Simulation summary

When LaGaO3 (Pnma) is measured, the density is 7.208 g/cm³ (perovskite, from unit-cell volume) and a = 3.89 Å (pseudocubic, pseudocubic cell, on the paper's own axes). According to HSE06 hybrid DFT, orthorhombic LaGaO3 has a ρ_calc of 7.210 g/cm^3, a mean nearest-neighbour distance of 2.067 Å, a unit-cell parameter a of 5.513 Å, a unit cell dimension b of 7.791 Å, a c-axis length of 5.504 Å and a mean separation ⟨d⟩ between gallium and its 6 closest neighbors of 1.987 Å.